Calculated properties

Q: What does r2SCAN+rVV10 give for PtGeTe (P213)?
A: The density ρ is 10.63 g/cm^3 and the atomisation energy per atom is 4.69 eV per atom.

Task: estimate the r²SCAN result for V3B4 (Immm).
Answer: ħω_p (r²SCAN) 4.97 eV, r2SCAN resistivity of a square wire of width 8 nm at 300 K 18.4 micro-ohm cm, phonon-limited resistivity at 77 K from the Ziman formula (r2SCAN) 0.37 micro-ohm cm, Drude relaxation time at 300 K (r2SCAN) 19.5 fs, relative temperature coefficient of the electron-phonon resistivity, d(ln ρ)/dT, at 300 K 0.493 % per K and ratio of the largest to the smallest principal resistivity calculated with r2SCAN 1.31

Task: estimate the r²SCAN result for Cu2Si3B2S10 (C222).
Answer: average volume per atom 17.6 Å^3/atom

Task: estimate the r²SCAN result for the (001) face of Be3Ge2O7 (P21).
Answer: E_vac − E_VBM 8.82 eV

Q: What does Boltzmann equation in the hybrid HSE06 give for ZnGeN2 (I-42d) (temperature: 300)?
A: The Tr(κ_ph)/3 at 300 K at the HSE06 level is 65.5 W/mK, the lowest directional lattice thermal conductivity at 300 K from the Boltzmann transport equation with HSE06 is 62.99 W/mK, the lattice thermal conductivity anisotropy ratio κ_max/κ_min at 300 K (BTE, HSE06) is 1.12, the average phonon linewidth-to-frequency ratio at 300 K from the Boltzmann transport equation with HSE06 is 0.64 % and the off-diagonal fraction κ_OD/κ_L at 300 K from phonon Boltzmann transport at the HSE06 level is 0.46 %.

Task: estimate the r²SCAN result for TlYO3 (Ibca).
Answer: net spin moment 0.00 μB per atom

Q: What does r²SCAN give for CaLaPt (P4/mmm)?
A: The density ρ is 6.22 g/cm^3, the decomposition energy ΔE_d (compound minus competing phases) is 8 meV atom⁻¹, the atomisation energy per atom is 4.78 eV per atom and the Fermi-level density of states is 0.69 per eV per atom.

Task: estimate the r²SCAN result for Ga2GeAs (P-4m2).
Answer: density ρ 5.19 g/cm^3, decomposition energy ΔE_d (compound minus competing phases) 90 meV atom⁻¹, atomisation energy per atom 3.24 eV per atom and Fermi-level density of states 0.26 per eV per atom